Computed values

gaseous CHI3, name: triiodomethane; ωB97M-V//ωB97X-D3(BJ); I-centred 5p character of the orbital holding the additional electron in the structurally relaxed anion 56 %; C-centred 2p character of the orbital holding the additional electron in the structurally relaxed anion 26 %; C-centred 2s character of the orbital holding the additional electron in the structurally relaxed anion 13 %; RMS radius of the excess-electron orbital in the relaxed anion 2.4 Å
NH<sub>2</sub>/NH-terminated β-Si<sub>3</sub>N<sub>4</sub>(0001) (6.0 NH<sub>2</sub>/nm², 6.0 NH/nm²), etch step (*N)2(*NH)Si(OCH3) + HF(g) → (*N)2SiF(OCH3)···*NH2 (HF adding across the Si-N back bond (to *NH)), lateral cell size: 1.50 nm²; r2SCAN+rVV10 (remark: charges from the smooth valence density); partial charge (Bader) on the reacting silicon at the transition state 3.11 e; partial charge (Bader) on the reacting nitrogen at the transition state -1.86 e; partial charge (Bader) on the reacting fluorine at the transition state -0.84 e; partial charge (Bader) on the reacting hydrogen at the transition state 0.54 e
amorphous In-Zn oxide (In:Zn = 2:1), O atom (neighbours In at 2.13 Å (which has 4 O), In at 2.14 Å (5 O), In at 2.20 Å (6 O), In at 2.23 Å (6 O); 3.53 Å from the defect) at an O vacancy holding one H (charge 0; as H on metal; the missing O was bonded to 2 In and 1 Zn; nearest metals In at 2.0 Å, In at 2.0 Å, Zn at 3.0 Å, Zn at 3.3 Å and In at 3.7 Å); HSE06 on r2SCAN geometries (remark: a learned potential made the glass; it may ionize in a larger cell; this form is never the stable one in HSE06); s-projected atomic spin population (PAW sphere) 0.005 electrons; p-orbital spin population in the atom's PAW sphere 0.052 electrons
Au(111) with a terrace F coverage of 7.7 nm⁻², etch step *AuF2 + *F → AuF3(g) (the Au is an adatom, and takes F from the terrace), in-plane supercell area: 1.16 nm2; r2SCAN+rVV10 (remark: a structure isn't fully relaxed); Au-F separation at the saddle point (bond formed in the reaction) 2.04 Å; Au-F separation at the saddle point (bond broken in the reaction) 3.03 Å; lower bound on the magnitude of the transition-state imaginary frequency 90 1/cm